First-principles data

compound	space group	case	functional	remark	harmonic average of the effective mass of holes over crystal directions [m_e]
Li₁₀SiP₂Se₁₂	P4₂mc	under uniaxial strain of -0.5% in the [100] direction	PBEsol	doubtful	1.768